## RbTi2(PO4)3 in R-3c
rVV10, Reuss's bound, as under hydrostatic pressure results
bulk modulus B: 112 GPa
experimental value: bulk modulus 104 GPa (R-3c, single crystal, high-pressure single-crystal XRD)

## α-Al2O3 in R-3c, rhombohedral
LDA results
bulk modulus B: 258 GPa
experimental value: bulk modulus 253 GPa (corundum, adiabatic)

## siderite (FeCO3)
PBE, under hydrostatic pressure results
bulk modulus B: 103 GPa
experimental value: bulk modulus 123.7 GPa (siderite, isotropic polycrystal average)

## NaBrO3 in P213, cubic
vdW-DF-cx results
bulk modulus B: 28 GPa
experimental value: bulk modulus 30.8 GPa (298 K, adiabatic)